Simulation summary

According to PBEsol, UCo₂ [Fd3̄m, cubic] (remark: without LO-TO splitting) has a highest zone-center phonon of 358 cm-1.